{"compound": "bare α-Al2O3(0001)", "system": "reaction SiH2(NEt2)2 → SiH2(NEt2)* + NEt2* (dissociative adsorption), 1.37 nm² cell", "method": "r²SCAN+rVV10", "remark": "the saddle may be that of another motion; charges from the smooth valence density", "q_Bader(reacting O) at the TS [e]": -1.70, "q_Bader(reacting Al) at the TS [e]": 2.46, "q_Bader(reacting Si) at the TS [e]": 2.85, "q_Bader(reacting N) at the TS [e]": -1.46}
{"compound": "α-cristobalite SiO2(101) with 4.9 NH2 per nm²", "system": "etch step (*O)3Si(NH2) + HF(g) → (*O)2SiF(NH2) + *OH (HF breaking the Si-O back bond), cell area 1.63 nm²", "method": "r²SCAN+rVV10", "remark": "the saddle covers only a later part of the step; the surface is metastable, as it has a lower form; charges from the smooth valence density", "net Bader charge on the O atom involved in the reaction at the transition state [e]": -1.48, "net Bader charge on the Si atom involved in the reaction at the transition state [e]": 3.21, "net Bader charge on the F atom involved in the reaction at the transition state [e]": -0.87, "net Bader charge on the H atom involved in the reaction at the transition state [e]": 0.67}
{"compound": "hydroxyl-terminated β-Ga2O3(010), 5.8 terminal OH and 5.8 bridging OH per nm²", "system": "reaction O-H* + ZrCp(NMe2)3 → O-Zr(C5H5)(NMe2)2* + HNMe2 (first ligand exchange), 1.37 nm² supercell", "method": "r²SCAN+rVV10", "net Bader charge of the reacting O atom at the saddle point [e]": -1.32, "net Bader charge of the reacting H atom at the saddle point [e]": 0.58, "net Bader charge of the reacting Zr atom at the saddle point [e]": 2.33, "net Bader charge of the reacting N atom at the saddle point [e]": -1.23}